## La2Ti4O11 [P31c]
DFT-HSE06 results
theoretical minimum direct energy gap: 3.95 eV
theoretical energy gap including spin-orbit interaction: 3.93 eV

## Na6Cd9TiSn2O18 [C2]
DFT-HSE06 results
theoretical minimum direct energy gap: 2.38 eV
volumetric mass density: 6.34 g/cm^3
energy above the lowest-energy combination of other phases: 21 meV atom⁻¹